Simulation summary

1. Co4PdPt3 in P4mm: r²SCAN density of states within about 0.2 eV of the Fermi level 0.801 states/eV per atom, spin polarisation near the Fermi level -63.43 %, largest spin moment on one atom 2.206 μB, orbital moment of the most magnetic element 0.086 μB
2. CrRuTa2 in P4/mmm: vdW-DF density of states within about 0.2 eV of the Fermi level 0.375 states/eV per atom, mean Fermi velocity 3.735 10⁵ m/s
3. Mn4Co2PdNi in Amm2: HSE (remark: doubtful: the cells may differ in a second way, such as a distortion that only some of them made, so their differences needn't come from the stated change) magnetic moment 2.37 μB/atom
4. Mn8Co10NiPd in I4/mmm, +2.4% biaxial strain in the (001) plane: r²SCAN density of states within about 0.4 eV of the Fermi level 0.896 states/eV per atom, spin polarisation near the Fermi level 18.67 %, largest spin moment on one atom 3.026 μB
5. CaCu5-type LaNi5 in P6/mmm, strained +3.38% in shear between [0001] and [11-20]: GGA-PBEsol density of states within about 0.2 eV of the Fermi level 1.063 states/eV per atom, spin polarisation near the Fermi level -21.39 %, largest spin moment on one atom 0.306 μB, energy relative to the unstrained cell 3.416 meV/atom, shear stress 2.383 GPa
6. ordered Hf0.8Zr0.2S1.8Se0.2 in P3m1: rev-vdW-DF2 calculated smallest direct gap 0.990 eV
7. Eu2N2O2Si in P-3m1: r²SCAN magnetic moment 1.71 μB/atom
8. AlCdCsP2 in C2/m: HSE calculated smallest direct gap 1.764 eV